Calculated properties

crystal & functional & remark & log10 of an upper bound on the high-pressure rate constant in s⁻¹ at 200 °C & log10 of an upper bound on the high-pressure rate constant in s⁻¹ at 300 °C & log10 of an upper bound on the high-pressure rate constant in s⁻¹ at 400 °C \\
\hline
gas-phase reaction [CaMe2]2 → 2 CaMe2 & a collision-limit estimate on r2SCAN-D4//PBE0-D3(BJ) & not checked against measurements & -5.2 & -0.9 & 2.1 \\